IrRu<sub>3</sub>O<sub>8</sub> (Immm)
functional: r2SCAN meta-GGA
mean Ir–neighbor distance (6 nearest neighbors): 1.976 Å